DFT results

optB86b-vdW predicts that B$_6$AsP$_3$Sb$_2$ (space group No. 1) (remark: doubtful: it includes the strain energy of another functional's geometry) has a ΔE$_f$ of 0.0 eV per atom. r²SCAN gives TiTa$_4$ (space group No. 166) a D(E) averaged from about 0.2 eV below to about 0.2 eV above E$_F$ of 1.476 states/eV per atom. r²SCAN predicts that Ca$_3$Zn$_2$Ga (space group No. 123) (ε$_{biax}$ = +1% in the (100) plane, all other strains zero) has a lowest optical-branch frequency at the BZ center (negative for an imaginary mode) of 82.00 1/cm. r2SCAN+rVV10 predicts that Ge$_3$STe$_2$ (space group No. 8) has an average volume per atom of 25 Å3/atom. mBEEF predicts that Sr$_2$Co$_3$O$_5$ (space group No. 71) (remark: doubtful: it includes the strain energy of another functional's geometry) has a ΔE$_f$ of -1.8 eV per atom. r²SCAN gives Sr$_2$SeTe (space group No. 166) an average high-frequency dielectric constant of 5.056, an isotropically averaged refractive index n(λ → ∞) of 2.248 and a birefringence (n$_e$ − n$_o$) of -0.007. Stillinger-Weber (force field) predicts that ZnCd3SSe2Te (space group Amm2) has a G$_{VRH}$ of 29.30 GPa, a Young's modulus (Voigt–Reuss–Hill average) of 75.18 GPa, a maximum phonon frequency at Γ (simulation cell) of 390.8 1/cm, an alloy formation enthalpy from the Amm2 parent compounds Cd$_4$SSe$_2$Te and Zn$_4$SSe$_2$Te of 42.35 meV/atom, a Poisson's ratio (Hill) of 0.283 and a polycrystalline P-wave velocity of 4.178 km/s. SCAN gives ScInN2 (space group P4mm) (remark: doubtful: it includes the strain energy of another functional's geometry) a ΔE$_f$ of -1.0 eV per atom. WC gives YNi$_2$Ga (space group No. 166) a D(E) averaged from about 0.2 eV below to about 0.2 eV above E$_F$ of 0.614 states/eV per atom and an avg. Fermi velocity v$_F$ of 4.809 10⁵ m/s. TASK gives ZnTiO3 (space group R3c) (on the lattice of ZnSnO3) a calculated lowest direct bandgap of 3.918 eV. As measured, unstrained ZnTiO3 (R-3) has a band gap of 3.06 eV. LAK gives Mo$_7$Au (space group No. 123) a calculated bandgap of 0.0 eV. PBEsol predicts that Ni$_2$GaSi (space group No. 123) has a bulk modulus B of 177 GPa. PET-OMAD-S (machine-learned potential) predicts that Pb$_4$CGe$_3$ (space group No. 38) has a ΔE$_f$ of 0.4 eV per atom. HSE06 gives AcAgOSe (space group No. 129) a lowest optical-branch frequency at the BZ center (negative for an imaginary mode) of 42.92 1/cm. HSE06 predicts that BaIrSnO$_6$ (space group No. 149) (at the lattice parameters of BaIrGeO$_6$) (remark: without LO-TO splitting) has a highest phonon wavenumber at q = 0 (without LO–TO splitting) of 772 1/cm. mBEEF predicts that Sc$_2$SSe$_2$ (space group No. 71) (2 GPa) has an average volume per atom of 23 Å3/atom.